Simulation summary

| crystal | case | functional | eQV_zz/h at the ¹⁷O nucleus [MHz] | ∫(ρ↑ − ρ↓) dV over the atom's Voronoi cell [electrons] |
|---|---|---|---|---|
| monoclinic HfO$_{2}$ | Zr on the Hf site neighboring an O vacancy defect, charge +1, spin 1/2, on the O site with 3 Hf at a mean 2.08 Å, about C1 symmetry, nucleus: O with 4 Hf at 2.11 to 2.31 Å, 4.39 Å from the atom with the most spin | r2SCAN on HSE06 geometries | -0.87 | 0.065 |
| α-Al$_{2}$O$_{3}$ | Ge on the Al site neighboring La on the Al site, charge +2, spin 1/2, about C1 symmetry, nucleus: O with 3 Al at 1.87 to 1.94 Å, 1 O at 2.09 Å and 1 La at 2.21 Å, 2.09 Å from the atom with the most spin | r2SCAN on HSE06 geometries | -4.71 | 0.337 |